Pt₂S₆V [#12] | DFT (LDA) (remark: doubtful: it includes the strain energy of another functional's geometry) | formation enthalpy: -0.66 eV/atom
RbSrMg4 [F-43m] | DFT (r2SCAN) | formation enthalpy: 0.09 eV/atom
Si₆WZr₂ [#21] | SevenNet-0 (machine-learned potential) | formation enthalpy: -0.52 eV/atom
KCaYF6 [P-6] | DFT (r2SCAN) | formation enthalpy: -4.09 eV/atom